Computed values

* CuKN2V (P-4m2), +2% strain along [110], no Poisson relaxation: PBEsol average distance from each atom to its closest neighbor 2.144 angstrom, minimum first-shell distance around V 1.982 angstrom, longest V–neighbour distance in the first coordination sphere 1.982 angstrom